Simulation summary

Q: What does PET-OMat-S (machine-learned potential) give for a neutral S-on-Te antisite (site 2 of 3) in Nb2W2S5Te3 in P3m1 (36-atom cell, from the pure elements) (remark: doubtful: it includes the strain energy of another functional's geometry)?
A: The formation energy is -1.2 eV.

Q: What does r2SCAN+rVV10 give for a (110)-oriented surface of In₃Se₂S₂ in C2/m, monoclinic (7.4 Å thick film)?
A: The mean density of states in a window of roughly ±0.2 eV centred on EF is 0.378 states/eV per atom.

Q: What does HSE06 give for a two-dimensional (2D) nanosheet of BiAsSe₃?
A: The E_vac − E_CBM is 4.8 eV.

Q: What does r2SCAN+SOC give for the point defect Sn_In (site 3 of 3) in Au₅Ag₆In₃ in P3m1, trigonal (11.1% Sn doping)?
A: The mean density of states in a window of roughly ±0.4 eV centred on EF is 0.284 states/eV per atom.

Task: estimate the LDA result for a (112̄0)-oriented surface of HgZn₂S₂Se in P3m1, trigonal (6.0 Å thick film).
Answer: calculated direct band gap 1.820 eV

Q: What does HSE06 give for the (110) surface of HfMnIrRh in F-43m (8.9 Å film)?
A: The net magnetization is 1.1 μ_B/atom.

Task: estimate the r²SCAN result for a (101)-oriented surface of PdSn₄ in P4/nbm, tetragonal (8.5 Å thick film).
Answer: mean nearest-neighbour (NN) spacing 2.716 Å, geometric slab thickness excluding atomic radii 6.966 Å and minimum interatomic distance 2.658 Å

Q: What does PBEsol give for the (10-10) surface of EuCdSn in P63mc (16.9 Å film)?
A: The work function φ is 4.4 eV.